Simulation summary

We ran r2SCAN on SrTi2SnO6 (P4/mmm) and found that its ΔEf is -2.94 eV/atom.